## gas-phase dissociative electron attachment e⁻ + Nb(NtBu)(NEt2)3 → Nb(NtBu)(NEt2)2⁻ + NEt2
r2SCAN-D4//ωB97X-D3(BJ) results
remark: not checked against measurements
reaction threshold energy from thermochemistry at 0 K: 2.99 eV

## polar orthorhombic (Pca21) ZrO2, (001) film at +1% biaxial strain, uniform polarization reversal through the tetragonal structure
HSE06 on r2SCAN+rVV10 geometries results
calculated band gap E_g (at the transition state): 5.8 eV

## the Σ11 (441)/(-2-25)[1-10] asymmetric tilt grain boundary in fcc Rh
r2SCAN + Landauer transport results
remark: this method missed its lab check; a lower structure may exist; may depend on the cell's size
areal resistance: 0.346 fΩ m²
average probability that an electron coming from the (441) grain is reflected: 44.0 %
average probability that an electron coming from the (-2-25) grain is reflected: 45.0 %
ballistic Landauer conductance per unit area: 1.288 ×10¹⁵ S/m²

## surface reaction AlH2Cl_ads → AlH2_ads + Cl_ads on single-crystal Cu(111)
harmonic transition-state theory on r2SCAN+rVV10//rev-vdW-DF2 results
remark: the same calculation in rev-vdW-DF2 missed its lab check on barriers
log10 of the rate constant of the forward reaction in s⁻¹ at 200 °C: 7.7
log10 of the rate constant of the forward reaction in s⁻¹ at 300 °C: 8.5
log10 of the rate constant of the forward reaction in s⁻¹ at 400 °C: 9.2
log10 of the reverse reaction rate per site in s⁻¹ at unit coverages and 300 °C: 11.7
base-10 logarithm of the reactive sticking coefficient at 300 °C: 0.0

## gas-phase electron–WOS2 collision process yielding the WS2⁺ fragment ion, a neutral O atom and 2 free electrons
ωB97M-V//ωB97X-D3(BJ) results
remark: not checked against measurements
reaction threshold energy from thermochemistry at 0 K: 14.47 eV

## low-density amorphous InGaZnO4 (5.53 g/cm³), In atom (bonded to 5 O; 3.30 Å from the defect) at an O vacancy (charge 0; the missing O was bonded to 2 Ga and 3 Zn; nearest metals Zn at 1.7 Å, Ga at 1.7 Å, Ga at 2.3 Å, Zn at 2.4 Å and Zn at 2.5 Å)
DFT-r2SCAN results
remark: such values missed their lab check, which had only other elements; a learned potential made the glass
quadrupole coupling constant C_Q of ¹¹⁵In: 164 MHz
EFG asymmetry parameter η: 0.41

## amorphous Al2O3 with 7.2×10¹⁴ OH/cm², bis(tert-butylimido)bis(dimethylamido)molybdenum adsorbed on a full inhibitor layer of acetylacetone (enol) (bound by Hacac + OH* → C5H7O2* + H2O; 3.6 per nm²), less one molecule per cell,, simulation cell cross-section 1.11 nm²
HSE06-D3(BJ)//r2SCAN+rVV10 results
remark: not checked against measurements; crowded by its periodic images; one patch of a glass that a learned potential made; the slab has a lower form
molecular adsorption energy (negative if bound): -1.10 eV

## a-InGaZnO (In:Ga:Zn = 5:1:6), H atom (of a hydroxyl; nearest O at 0.992 and 1.71 Å; its O has Zn at 2.07 Å (which has 4 O), Zn at 2.11 Å (4 O), In at 2.23 Å (5 O)) at interstitial H (charge -1; as a hydroxyl; nearest metals Zn at 2.1 Å, In at 2.4 Å, Zn at 2.5 Å, Zn at 2.6 Å and Zn at 2.9 Å)
HSE06 on r2SCAN geometries results
remark: such values missed their lab check, which had only other elements; a learned potential made the glass; the structure isn't a minimum in HSE06; it may ionize in a larger cell; metals trap two of the electrons, and in HSE06 such forms are almost never as stable as charge +1; includes a lasting rearrangement of the glass
electric quadrupole coupling constant C_Q of the ²H nucleus: 0.211 MHz
EFG asymmetry parameter η: 0.07